Simulation summary

According to r2SCAN with HSE06's shift, amorphous Sb49Ge20Te31 (remark: a learned potential made the glass) has a RI at 1550 nm of 5.728.
At the HSE level, Nb replacing Si in a-Si₀.₃₃₃₃O₀.₆₆₆₇ (remark: this method failed its lab check; a learned potential made the glass; HSE06 spreads holes too much in silica) shows a std. dev. of the +1/0 charge transition level (above VBM, over sites) of 0.20 eV and a std. dev. of the 0/-1 charge transition level (above VBM, over sites) of 0.14 eV.